First-principles data

Crystal; Theory; Remark; Result
SiH₃N(CH₃)₂ on CsCl-type RuSi(110) terminated by both Ru and Si; rev-vdW-DF2; -; longest Si-H bond length within the adsorbate 1.81 Å
single Ta dopant replacing a host atom 3.7 Å under the Rh(100) surface; BEEF-vdW on rescaled rev-vdW-DF2 geometries; the same calculation in rev-vdW-DF2 missed its lab check on pure metals; substitution energy (Ta taken from solid Ta, Rh returned to solid Rh) -1.88 eV